Calculated properties

ScTi4In5(110) surface (space group P4/mmm), 8.5 Å thick film
functional: DFT-r2SCAN
remark: doubtful
degree of spin polarisation around EF: 10.80 %
largest local spin magnetic moment μ_spin: 1.097 μB

Sr2ZnGa4Al3 (space group P-4m2), neutral Sr-site vacancy (V_Sr), simulation box of 30 atoms
functional: DFT-r2SCAN
avg. 1NN radial relaxation around the defect (+ outward, − inward): -0.032 angstrom
maximum change in position of a host atom: 0.112 angstrom

HfTi2Zn3 (space group P4/mmm), neutral antisite Zn on the Ti sublattice (Zn_Ti), 24-atom simulation cell, with respect to the elemental phases
functional: GAM
energy of formation: 0.46 eV

PdRuF6 (space group R-3), (10-10) surface, 7.2 Å film
functional: DFT-PBEsol
work function Φ: 6.09 eV

ordered Sc2PSe0.25S0.75 (space group Fmm2)
functional: DFT-HSE06
D(E) averaged from about 0.4 eV below to about 0.4 eV above EF: 0.289 states/eV per atom
excess enthalpy over a mechanical mixture of Pmmn Sc2PSe and Pmmn Sc2PS: 3.366 meV atom⁻¹

NbS2H (space group R3m), atomically thin sheet, 2 layers thick
functional: DFT (LDA)
VBM depth below vacuum: 6.42 eV

VMo7 (space group R-3m), neutral V vacancy, 32-atom cell, V-rich
functional: MACE-MPA-0 (machine-learned potential)
energy of formation: 3.53 eV

CuBiSF2 (space group Cmcm)
functional: vdW-DF-cx
remark: doubtful: it relaxed to a cell whose proportions differ from the given one's by over 8%
V/N: 17.1 Å^3/atom